DFT results

When Si substituting for Ti at the (101) twin boundary in C54 TiSi2 (most stable site, one antisite atom per 0.80 nm², with a the shortest axis and c the longest) is calculated with r²SCAN, the minimum Si-Si interatomic distance measured from the antisite atom is 2.43 Å, the distance from the Si antisite atom to the nearest Ti atom is 2.69 Å, the Bader charge on the Si antisite atom is -0.12 e and the V_Voronoi of the Si antisite atom is 14.3 Å³.
We ran r²SCAN on Si substituting for Co at the coincidence interface of B20 CoSi(001) with Ti(0001) (most stable site, one antisite atom per 1.15 nm², matched at 6:15 surface cells, rotated by 0°, Ti strained by 3.4% and -0.5%) (remark: an idealized interface, with no sites tried inside the Ti; the partner has distorted; a lower, rearranged form isn't counted; may not be fully relaxed; the host has moments that may be an artifact; the interface was relaxed in a higher electronic state) and found that its minimum Si-Si interatomic distance measured from the antisite atom is 2.39 Å, its distance from the Si antisite atom to the nearest Co atom is 2.42 Å, its distance from the Si antisite atom to the nearest Ti atom is 2.52 Å and its V_Voronoi of the Si antisite atom is 12.5 Å³.
When Si substituting for Ti at the coincidence interface of C54 TiSi2(001) with Ru(0001) (most stable site, one antisite atom per 0.79 nm², matched at 1:3 surface cells, rotated by 29.9°, Ru strained by 2% and 1.4%, with a the shortest axis and c the longest) is calculated with r²SCAN (remark: an idealized interface, with no sites tried inside the Ru), the minimum Si-Si interatomic distance measured from the antisite atom is 2.50 Å, the distance from the Si antisite atom to the nearest Ru atom is 2.50 Å, the distance from the Si antisite atom to the nearest Ti atom is 2.87 Å, the Bader charge on the Si antisite atom is 0.23 e and the V_Voronoi of the Si antisite atom is 14.0 Å³.